InCl (R3m) by HSE => computed minimum direct band gap 2.23 eV
LiSrGeSe3 (P-31m, No. 162) by HSEsol => computed minimum direct band gap 2.47 eV, density 4.48 g/cm3, ΔE vs. competing phases 65 meV/atom